| Crystal | Space group | System | Method | Distance from Ar to its nearest atom (in the bulk) [Å] | Löwdin charge of Ar (in the bulk) [e] |
|---|---|---|---|---|---|
| cubic Al | No. 225 | Ar_Al at the 60° 1/2⟨110⟩ dislocation, 1/2⟨110⟩(111) slip system, dislocation line along ⟨110⟩, one defect every 8.5 Å along the dislocation | PBEsol | 2.92 | 0.34 |
| W | Im-3m | Ar on W's site at the 1/2⟨111⟩ edge dislocation, Burgers vector 1/2⟨111⟩, line along ⟨112⟩, glide plane (110), one defect per 7.7 Å of line | PBEsol | 2.73 | 0.47 |